r2SCAN gives dangling bond on a silicon atom with two nitrogen and one oxygen nearest neighbors, in the vicinity of the Si2N2O/Si(001) interface (3.5 Å into the amorphous Si2N2O from interface 1, total charge +1, reaction: among the atoms of Si-H + H on an anion, a step that breaks O-H and forms H-H) (remark: one path at one site in one model; a more direct path may be much lower; the H2 is bound to the site; a doubtful saddle; no saddle lies above both ends; not checked against measurements) an energy of the transition state relative to the neutral dangling bond alone, H2 in the gas and a hole at the valence edge of Si of 0.38 eV. r2SCAN gives the •Si≡Si3 defect near the HfSiO4/Si(001) interface (0.5 Å into the Si from interface 2, the lower (001) face of Si against HfSiO4, total charge +1, reaction: Si-H + H on an anion → bare Si + H2) (remark: one path at one site in one model; the H2 is bound to the site; the same calculation in HSE06 missed its lab check) an energy of the transition state relative to the neutral dangling bond alone, H2 in the gas and a hole at the valence edge of Si of 0.13 eV.